1. α-LiNbWO6, (100) face, 7.0 Å thick layer: optB88-vdW ionisation energy 7.8 eV